According to RPBE on rescaled r2SCAN geometries, a free-standing 0.67 nm thick (010) film of NiSi in Pnma (4 atomic layers) has a DOS at EF of 0.392 states/(eV atom).

According to LDA on PBEsol geometries, a random distribution of O on the N sublattice of tantalum(III) nitride in No. 187 (defect-to-lattice-site ratio 11.8:100, corresponding to 24% of the nitrogen positions) has a DOS at EF of 0.36 states/(eV atom).

At the LDA on PBEsol geometries level, chemical (antisite) disorder in AlIr in No. 221 (long-range order parameter S = 0.51, with 1 fully ordered and 0 fully disordered) (remark: the lattice partly rebuilt itself on relaxing; a cell changed shape, which a film might not allow; not fully relaxed) shows a DOS at EF of 0.42 states/(eV atom) and an E − E_perfect per atom of 0.375 eV per atom.

According to r2SCAN on PBEsol geometries, a random distribution of C on the Si sublattice of cobalt disilicide in No. 225 (defect-to-lattice-site ratio 5.8:100, corresponding to 9% of the silicon positions) (remark: many defects may have changed form on relaxing; not fully relaxed) has a DOS at EF of 0.26 states/(eV atom).